Calculated properties

V6RuPd (Pm-3)
functional: DFT-PBEsol
density of states within about 0.2 eV of the Fermi energy: 0.867 states/eV per atom
isotropic shear modulus μ (Hill approximation): 104.5 GPa
E_VRH: 272.3 GPa
elastic constant C11: 421.1 GPa
elastic constant C12: 134.9 GPa
elastic constant C44: 84.49 GPa

monoclinic HfTiSe₂Te₂ (P2/m, #10), -2% uniaxial deformation along [010]
functional: HSE06+D3(BJ)
density of states within about 0.2 eV of the Fermi energy: 0.171 states/eV per atom
elastic strain energy: 2.763 meV/atom
σ_uniaxial (tensile > 0): -1.102 GPa

rhombohedral Ba-Ir compound BaIr (R3̄m, #166), under 2 GPa
functional: r²SCAN+SOC
density of states within about 0.2 eV of the Fermi energy: 1.161 states/eV per atom
largest single-site spin moment (m_max): 0.448 Bohr magnetons
magnitude of the largest atomic orbital magnetic moment: 0.107 Bohr magnetons

hexagonal Ba-Pd-Al compound BaPd₂Al (P6₃/mmc, #194)
functional: mBEEF
density of states within about 0.2 eV of the Fermi energy: 0.442 states/eV per atom

ZrCo2P2 (P-3m1), +1% uniaxial strain along [11-20]
functional: DFT (LDA)
density of states within about 0.2 eV of the Fermi energy: 0.846 states/eV per atom

monoclinic Cu₂CdPbS₂Se₂ (C2, #5), +3.6% shear, axes [010] and [100]
functional: DFT-PBEsol
density of states within about 0.2 eV of the Fermi energy: 0.267 states/eV per atom
elastic strain energy: 2.480 meV/atom
τ: 0.959 GPa

trigonal TiPb₂S₃Se₃ (P3m1, #156), at the lattice parameters of TiSn₂S₃Se₃
functional: vdW-DF-cx
density of states within about 0.2 eV of the Fermi energy: 0.267 states/eV per atom

monoclinic InAl₂NAs₂ (Cm, #8), under 4 GPa
functional: DFT-PBEsol
density of states within about 0.2 eV of the Fermi energy: 0.100 states/eV per atom

orthorhombic Ge₈SiC (Imm2, #44), under biaxial strain of -1.2% in the (001) plane
functional: vdW-DF-C09
density of states within about 0.2 eV of the Fermi energy: 0.097 states/eV per atom
elastic strain energy: 2.469 meV/atom
direction-averaged in-plane stress σip (positive for tension): -1.595 GPa

Zr2Mo2C3Si (Imm2)
functional: DFT-r2SCAN
density of states within about 0.2 eV of the Fermi energy: 0.519 states/eV per atom

rhombohedral Nb-Ni-Co compound Nb₂Ni₃Co (R3̄m, #166)
functional: r²SCAN-L
density of states within about 0.2 eV of the Fermi energy: 1.573 states/eV per atom

tetragonal Mg-Ag-Cu compound MgAgCu₂ (I4/mmm, #139)
functional: DFT-PBEsol
density of states within about 0.2 eV of the Fermi energy: 0.297 states/eV per atom
mean Fermi velocity ⟨vF⟩: 11.43 10⁵ m/s
isotropic shear modulus μ (Hill approximation): 41.38 GPa
E_VRH: 110.0 GPa
elastic constant C11: 135.0 GPa
elastic constant C12: 85.82 GPa

tetragonal Ba-Sr-Zn compound BaSr₂Zn (I4/mmm, #139)
functional: optB86b-vdW
density of states within about 0.2 eV of the Fermi energy: 0.996 states/eV per atom

tetragonal platinum nickel silicide PtNiSi₂ (P4mm, #99)
functional: DFT-r2SCAN
density of states within about 0.2 eV of the Fermi energy: 0.240 states/eV per atom
mean Fermi velocity ⟨vF⟩: 5.911 10⁵ m/s
unscreened plasma energy averaged over polarisation directions: 4.694 eV
free-carrier plasma energy in the ab plane: 4.446 eV
c-axis Drude plasma frequency: 5.153 eV
ρ × λ (directional average): 17.86 10⁻¹⁶ Ω m²

hexagonal pentacopper silicide (Cu₅Si) (P6̄2m, #189)
functional: DFT-r2SCAN
density of states within about 0.2 eV of the Fermi energy: 0.301 states/eV per atom
unscreened plasma energy averaged over polarisation directions: 7.256 eV
free-carrier plasma energy in the ab plane: 6.757 eV
c-axis Drude plasma frequency: 8.162 eV
ρ × λ (directional average): 8.344 10⁻¹⁶ Ω m²
in-plane ρ0 × λ (⊥ c): 8.953 10⁻¹⁶ Ω m²

trigonal titanium molybdenum tantalum selenide TiMoTaSe₆ (P3m1, #156)
functional: rVV10
density of states within about 0.2 eV of the Fermi energy: 0.500 states/eV per atom
isotropic shear modulus μ (Hill approximation): 26.73 GPa
E_VRH: 66.51 GPa
elastic constant C11: 120.1 GPa
elastic constant C12: 23.15 GPa
elastic constant C13: 21.00 GPa